Simulation summary

At the LDA level, FePdNi$_6$ [P$\bar{6}$m2, no. 187] shows a DOS near E$_F$ (about ±0.4 eV) of 1.316 states/eV per atom, a near-E$_F$ spin polarization of -54.84 % and a maximum atom-resolved spin moment of 2.765 Bohr magnetons.

At the LDA level, neutral antisite phosphorus on the sulfur sublattice (site 3 of 3) in a sheet of AgP$_2$VS$_6$ (supercell of 20 atoms) (remark: not the ground state) shows a DOS near E$_F$ (about ±0.4 eV) of 0.383 states/eV per atom, a near-E$_F$ spin polarization of 17.12 %, a total spin moment per cell of 1.737 Bohr magnetons and a maximum atom-resolved spin moment of 0.790 Bohr magnetons.

At the PBEsol level, a neutral vacancy on the calcium sublattice in CaPt$_3$P [C2/m, no. 12] (supercell of 30 atoms) shows a DOS near E$_F$ (about ±0.4 eV) of 0.394 states/eV per atom.

At the HSE06 level, substitutional sodium on the cadmium site in ordered Cs$_{0.5}$Rb$_{0.5}$CdSb [P4mm, no. 99] (substituted fraction x = 1/8) shows a DOS near E$_F$ (about ±0.4 eV) of 0.229 states/eV per atom.

At the LDA level, a neutral Ca interstitial in Ca3TlN [Pm-3m] (40-atom cell) shows a DOS near E$_F$ (about ±0.4 eV) of 0.668 states/eV per atom.

At the r2SCAN level, substitutional silicon on the germanium site (site 4 of 4) in Y$_3$Fe$_2$Ge$_7$ [P2/m, no. 10] (substituted fraction x = 1/14) shows a DOS near E$_F$ (about ±0.4 eV) of 0.537 states/eV per atom.

According to PBEsol, ZrTiNi4Si12 [C2/m] has a DOS near E$_F$ (about ±0.4 eV) of 0.429 states/eV per atom and a mixing energy relative to TiNi$_2$Si$_6$ and ZrNi$_2$Si$_6$ in the Immm structure of 8.460 meV atom⁻¹.

According to r2SCAN+rVV10, neutral antisite silicon on the technetium sublattice in TcSi [P2$_1$3, no. 198] (supercell of 32 atoms) has a DOS near E$_F$ (about ±0.4 eV) of 0.597 states/eV per atom.

At the rev-vdW-DF2 level, substitutional zinc on the silver site (next to 12 Ag) in RhAg$_7$ [Fm$\bar{3}$m, no. 225] (with 14.3% zinc) shows a DOS near E$_F$ (about ±0.4 eV) of 0.421 states/eV per atom.

According to HISS, a neutral vacancy on the gallium sublattice (9-fold site) in Zr$_3$RhGa$_5$ [P31m, no. 157] (supercell of 27 atoms) has a DOS near E$_F$ (about ±0.4 eV) of 0.276 states/eV per atom.

At the rev-vdW-DF2 level, substitutional indium on the magnesium site (10-fold site) in Mg$_4$PtSn [R$\bar{3}$m, no. 166] (with 2.08% indium) (remark: doubtful: the k-mesh, or the interpolation on it, may be too coarse) shows a DOS near E$_F$ (about ±0.4 eV) of 0.372 states/eV per atom.

At the HISS level, A15 Ta$_3$Au [Pm$\bar{3}$n, no. 223] shows a DOS near E$_F$ (about ±0.4 eV) of 0.808 states/eV per atom.

At the LDA level, substitutional cobalt on the iridium site (site 3 of 3) in VCr$_4$Ir$_5$ [P4/mmm, no. 123] (with 10% cobalt) shows a DOS near E$_F$ (about ±0.4 eV) of 1.064 states/eV per atom.

According to r2SCAN, substitutional chlorine on the selenium site in K$_2$Sc$_2$Bi$_2$Se [I4/mmm, no. 139] (substituted fraction x = 1/5) has a DOS near E$_F$ (about ±0.4 eV) of 0.241 states/eV per atom.

According to PBEsol, substitutional copper on the hafnium site in AlB2-type hafnium diboride [P6/mmm, no. 191] (substituted fraction x = 1/8) has a DOS near E$_F$ (about ±0.4 eV) of 0.151 states/eV per atom.

At the r2SCAN-L level, Ca2IrRh3 [R-3m] shows a DOS near E$_F$ (about ±0.4 eV) of 1.017 states/eV per atom.

According to PBEsol, a neutral vacancy on the tin sublattice in 312 MAX phase Hf$_3$C$_2$Sn (supercell of 36 atoms) has a DOS near E$_F$ (about ±0.4 eV) of 0.324 states/eV per atom.

At the WC level, La$_4$O [Pm$\bar{3}$m, no. 221] shows a DOS near E$_F$ (about ±0.4 eV) of 1.160 states/eV per atom.

According to LDA, In3Se2S2 [P-1] has a DOS near E$_F$ (about ±0.4 eV) of 0.201 states/eV per atom.

According to HISS, MgSc$_3$N [Pm$\bar{3}$m, no. 221] has a DOS near E$_F$ (about ±0.4 eV) of 0.406 states/eV per atom.

At the r2SCAN level, a neutral Ni-on-Zn antisite (14-fold site) in PdNiZn5 [P4/mmm] (28-atom cell) shows a DOS near E$_F$ (about ±0.4 eV) of 0.360 states/eV per atom.

At the r2SCAN level, Hf substituting for Zr in ZrGa2 [Cmmm] (12.5% Hf) (remark: doubtful: the k-mesh, or the interpolation on it, may be too coarse) shows a DOS near E$_F$ (about ±0.4 eV) of 0.326 states/eV per atom.

According to HSE06, the neutral selenium self-interstitial in Sc$_4$BiSe$_3$ [Pmmm, no. 47] (supercell of 32 atoms) has a DOS near E$_F$ (about ±0.4 eV) of 0.397 states/eV per atom.

At the LDA level, substitutional cadmium on the gallium site in Y$_2$Ir$_3$GaSi$_4$ [P$\bar{4}$m2, no. 115] (substituted fraction x = 1/4) shows a DOS near E$_F$ (about ±0.4 eV) of 0.475 states/eV per atom.

At the PBEsol level, substitutional silicon on the gallium site (9-fold site) in LaPt$_6$Ga$_4$ [P$\bar{6}$m2, no. 187] (substituted fraction x = 1/12) shows a DOS near E$_F$ (about ±0.4 eV) of 0.412 states/eV per atom.

At the HSE06 level, Ca$_2$Rh$_3$CuSb$_4$ [P$\bar{4}$m2, no. 115] shows a DOS near E$_F$ (about ±0.4 eV) of 0.399 states/eV per atom.

At the r2SCAN+D3(BJ) level, substitutional zinc on the niobium site in 2H-niobium disulfide (substituted fraction x = 1/8) (remark: doubtful: the cells may differ in a second way, such as a distortion that only some of them made, so their differences needn't come from the stated change) shows a DOS near E$_F$ (about ±0.4 eV) of 0.558 states/eV per atom.

According to r2SCAN+SOC, substitutional tungsten on the niobium site (next to 8 Nb) in Nb$_3$Rh [P4/mmm, no. 123] (substituted fraction x = 1/24) has a DOS near E$_F$ (about ±0.4 eV) of 0.848 states/eV per atom.

According to MS-B86bl, substitutional silver on the copper site in V$_5$Cu [C2/m, no. 12] (substituted fraction x = 1/4) has a DOS near E$_F$ (about ±0.4 eV) of 1.119 states/eV per atom.

At the PBEsol level, substitutional magnesium on the manganese site in Y$_2$MnPt$_3$Si$_4$ [P$\bar{4}$m2, no. 115] (substituted fraction x = 1/4) shows a DOS near E$_F$ (about ±0.4 eV) of 0.435 states/eV per atom, a near-E$_F$ spin polarization of -7.49 %, a total spin moment per cell of 3.481 Bohr magnetons and a maximum atom-resolved spin moment of 3.021 Bohr magnetons.

At the r2SCAN level, TiV$_5$Mo$_2$ [I4/mmm, no. 139] shows a DOS near E$_F$ (about ±0.4 eV) of 1.389 states/eV per atom.

At the r2SCAN level, CeZn$_2$Al$_2$ [I4/mmm, no. 139] shows a DOS near E$_F$ (about ±0.4 eV) of 0.533 states/eV per atom, a near-E$_F$ spin polarization of 42.55 % and a maximum atom-resolved spin moment of 0.944 Bohr magnetons.